DFT results

According to HSE06 ΔSCF, an O atom (bonded to 2 Si at 1.63 to 1.64 Å with an angle of 150°; 0.0 Å from the defect's centre; 4.2 Å into the amorphous SiO2 from the interface) at an O dangling bond (backed by one Si) (charge +1; 4.2 Å into the amorphous SiO2 from the interface) in a stack of SiO₂ film on the Si(111) substrate (remark: atoms' shifts narrowly missed their lab check; one small model of the interface; atoms move off their sites; the defect has rebonded away from its first site; not converged with the cell's size) has a defect-induced shift in the O 1s binding energy of the same atom of -0.29 eV.

At the r²SCAN ΔSCF level, an O atom (neighbours Ga at 1.84 Å (which has 4 O), Ga at 1.95 Å (4 O), Ga at 2.09 Å (4 O); 1.99 Å from the defect) at an O vacancy (charge +2; the missing O was bonded to 3 Ga; nearest metals Ga at 1.7 Å, Ga at 2.4 Å, Ga at 2.7 Å, Ga at 2.9 Å and Ga at 3.2 Å) in non-crystalline Ga-Zn oxide of metal composition Ga:Zn = 5:1 (remark: not checked against measurements; a learned potential made the glass; without the cell's charged background, about 0.2 eV higher per unit of positive charge) shows a ΔBE(O 1s) relative to the O mean in the defect-free film of 0.52 eV.

At the LAK ΔSCF on r²SCAN geometries level, an O atom (of a hydroxyl; neighbours Ga at 1.88 Å (which has 5 O), In at 2.59 Å (6 O); H at 0.968 Å; 0.97 Å from the defect) at interstitial H (charge +1; as a hydroxyl; nearest metals Ga at 2.4 Å, Zn at 2.6 Å, In at 3.0 Å, Ga at 3.1 Å and Zn at 3.3 Å) in amorphous phase of In-Ga-Zn-O with 1:3:2 cation stoichiometry (remark: a learned potential made the glass; without the cell's charged background, about 0.2 eV higher per unit of positive charge) shows a ΔBE(O 1s) relative to the O mean in the defect-free film of 1.25 eV.

According to r²SCAN ΔSCF on HSE06 geometries, an O atom (bonded to 1 H at 0.97 Å, 1 Si at 1.69 Å and 1 Ga at 1.95 Å; bonded to the added H; 2.9 Å into the amorphous SiO2 from the interface at the N face (000-1) of GaN) at interstitial H (charge +1; 3.4 Å into the amorphous SiO2 from the interface at the N face (000-1) of GaN) in a stack of GaN capped with SiO₂ on its polar surfaces (remark: atoms' shifts narrowly missed their lab check; one small model of the interface) has a core-level shift (CLS) of O 1s from its mean binding energy inside the pristine (defect-free) amorphous SiO₂ of 2.21 eV.

At the HSE06 ΔSCF on r²SCAN geometries level, an O atom (neighbours Ga at 1.85 Å (which has 4 O), Zn at 1.93 Å (4 O), Zn at 2.09 Å (3 O), Zn at 2.13 Å (3 O); 3.22 Å from the defect) at an O vacancy (charge 0; the missing O was bonded to 1 Ga and 3 Zn; nearest metals Zn at 1.5 Å, Zn at 1.6 Å, Zn at 1.9 Å, Ga at 1.9 Å and Zn at 3.7 Å) in amorphous Ga-Zn oxide (Ga:Zn = 1:1) (remark: not checked against measurements; a learned potential made the glass) shows a ΔBE(O 1s) relative to the O mean in the defect-free film of -0.47 eV.

At the LAK ΔSCF on r²SCAN geometries level, an O atom (neighbours Zn at 2.01 Å (which has 4 O), In at 2.10 Å (4 O), In at 2.23 Å (5 O), In at 2.28 Å (6 O)) in amorphous phase of In-Ga-Zn-O with 2:1:2 cation stoichiometry (sample 6, generated by quenching, no defect introduced) (remark: not checked against measurements; a learned potential made the glass) shows a ΔBE(O 1s) relative to the O mean in the defect-free film of 0.23 eV.

According to HSE06 ΔSCF, an O atom (bonded to 2 Ga at 1.85 to 1.86 Å and 1 In at 2.20 Å; 2.5 Å from the defect's centre; 2.4 Å into the amorphous InGaZnO4 from the interface) at an O vacancy with 2 N in place of 2 O beside it (charge +2; 1.1 Å into the amorphous InGaZnO4 from the interface) in a stack of a-SiO₂/a-InGaZnO₄ stack (remark: atoms' shifts narrowly missed their lab check; one small model of the interface; includes a wider rearrangement of the stack; an unsure alignment) has a defect-induced shift in the O 1s binding energy of the same atom of 0.74 eV.

According to HSE06 ΔSCF, an O atom (bonded to 4 Zr at 2.11 to 2.36 Å; 2.2 Å from the defect's centre; 5.9 Å into the amorphous ZrO2 from the interface) at an O vacancy (charge +1; spin moment 1 μB; 5.6 Å into the amorphous ZrO2 from the interface) in a stack of a-ZrO₂/a-Al₂O₃ stack (remark: atoms' shifts narrowly missed their lab check; one small model of the interface; the mean of any spin-split line; includes a wider rearrangement of the stack) has a core-level shift (CLS) of O 1s from its mean binding energy inside the pristine (defect-free) amorphous ZrO₂ of 0.57 eV.

According to r²SCAN ΔSCF on r²SCAN+rVV10 geometries, an O atom (bonded to 2 Si of the surface; one of 2 alike) of reacted RuO4 (split into HORu (with H from the slab, on C) and 3 × O (on Si)) on Si(111), with one CH3 on each top Si atom (coverage 0.87 per nm²) (remark: not checked against measurements; other products may be lower) has an O 1s binding energy shift relative to O bonded to Ru in gas-phase RuO₄ of -4.35 eV, an O 1s binding-energy shift excluding final-state relaxation, relative to O bound to Ru in gaseous RuO₄ of -3.40 eV and a core-hole screening part of the O 1s CLS relative to O bonded to Ru in an isolated RuO₄ molecule of -0.95 eV.

According to r²SCAN ΔSCF, an O atom (neighbours Zn at 1.95 Å (which has 4 O), Zn at 1.95 Å (4 O), In at 2.08 Å (6 O), In at 2.53 Å (5 O); 2.95 Å from the defect) at an O vacancy holding one H (charge -1; as H on metal; the missing O was bonded to 1 In and 2 Zn; nearest metals Zn at 1.7 Å, Zn at 1.9 Å, In at 2.1 Å, Zn at 3.3 Å and Zn at 3.5 Å) in amorphous In-Zn oxide (In:Zn = 1:1) (remark: not checked against measurements; a learned potential made the glass; it may ionize in a larger cell; metals trap two of the electrons, and in HSE06 such forms are almost never as stable as charge +1; without the cell's charged background, about 0.2 eV higher per unit of positive charge) has a ΔBE(O 1s) relative to the O mean in the defect-free film of 0.01 eV.

According to PBEsol ΔSCF on r²SCAN+rVV10 geometries, an O atom (in HO2; bonded to H and O) of reacted O2 (turned into HO2 (with H from the slab, on Si)) on α-cristobalite SiO₂(101) with surface Si-H at 4.9 per square nanometre (θ = 0.61 nm⁻²) (remark: not checked against measurements; other products may be lower; less sure, as electrons probably drifted into a level that the hole pulls down) has a shift in O 1s core ionisation energy relative to oxygen attached to 2 H in H₂O gas of -0.19 eV.

At the HSE06 ΔSCF on r²SCAN geometries level, an O atom (neighbours In at 2.10 Å (which has 5 O), In at 2.14 Å (5 O), In at 2.19 Å (5 O), In at 2.21 Å (6 O); 3.18 Å from the defect) at an O vacancy holding one H (charge +1; as H on metal; the missing O was bonded to 2 In and 2 Zn; nearest metals Zn at 1.8 Å, Zn at 2.0 Å, In at 2.1 Å, In at 3.0 Å and In at 3.7 Å) in non-crystalline In-Zn oxide of metal composition In:Zn = 2:1 (remark: not checked against measurements; a learned potential made the glass; includes a lasting rearrangement of the glass; without the cell's charged background, about 0.2 eV higher per unit of positive charge) shows a ΔBE(O 1s) relative to the O mean in the defect-free film of 0.76 eV.